## PdH (F4̄3m)
derived from our DFT code (PBEsol) and from the RPA on formation and cohesion (on PBE's orbitals) results
RPA correction to E_form: 0.15 eV per atom

## LaHTe (P-6m2)
derived from our DFT code (r2SCAN) and from the RPA on formation and cohesion (on PBE's orbitals) results
RPA correction to E_form: 0.09 eV per atom

## NiMgH₃ (Pm3̄m)
derived from our DFT code (PBEsol) and from the RPA on formation and cohesion (on PBE's orbitals) results
RPA correction to E_form: 0.15 eV per atom

## LaCaKH₆ (P6̄)
derived from our DFT code (r2SCAN) and from the RPA on formation and cohesion (on PBE's orbitals) results
RPA correction to E_form: 0.06 eV per atom

## YHSe (P6̄m2)
derived from our DFT code (r2SCAN) and from the RPA on formation and cohesion (on PBE's orbitals) results
RPA correction to E_form: 0.02 eV per atom

## V₂N (Pnnm)
derived from our DFT code (PBEsol) and from the RPA on formation and cohesion (on PBE's orbitals) results
RPA correction to E_form: 0.17 eV per atom

## rock-salt LaN
derived from our DFT code (r2SCAN) and from the RPA on formation and cohesion (on PBE's orbitals) results
RPA correction to E_form: 0.17 eV per atom

## rock-salt TiN
derived from our DFT code (r2SCAN) and from the RPA on formation and cohesion (on PBE's orbitals) results
RPA correction to E_form: 0.21 eV per atom

## half-Heusler TiIrSb (F-43m)
derived from our DFT code (r2SCAN) and from the RPA on formation and cohesion (on PBE's orbitals) results
RPA correction to E_form: 0.09 eV per atom

## TiMgN₂ (R3̄m)
derived from ABINIT (r2SCAN) and from the RPA on formation and cohesion (on PBE's orbitals) results
RPA correction to E_form: 0.13 eV per atom

## GaRuCoTi (F4̄3m)
derived from our DFT code (r2SCAN) and from the RPA on formation and cohesion (on PBE's orbitals) results
RPA correction to E_form: -0.02 eV per atom